formula	space group	system	functional	result
MgAg5Zn intermetallic	#123	neutral vacant Ag site (Va_Ag) (12-fold site), 28-atom simulation cell, with respect to the elemental phases	PET-OMat-S (machine-learned potential)	E_form 0.88 eV
LaYAgCu intermetallic	-	(110)-cut slab, ≈8-Å-thick layer	DFT-PBEsol	unit cell dimension a 5.007 Å; b-axis length 7.338 Å; mean nearest-neighbour distance 2.924 Å; thickness excluding van der Waals radii 5.134 Å